Compound & Symmetry & System & Theory & Electronic DOS in a window of about ±0.2 eV centered on the Fermi energy [states/eV per atom] \\
\hline
V$_2$Mo & Fd$\bar{3}$m, #227 & - & vdW-DF-cx & 0.638 \\
TiTa2W3 & P2/m & +2.4% biaxial strain in the (100) plane & LDA & 1.057 \\